Calculated properties

Task: estimate the PBEsol result for ordered Mg0.5Cd0.5AlGaO4 [Imm2].
Answer: calculated density 5.159 g/cm3, mean nearest-neighbour distance 1.956 Å, a 5.867 Å, lattice constant b 5.981 Å, unit cell dimension c 8.404 Å and average distance from Ga to its 6 nearest neighbors 2.006 Å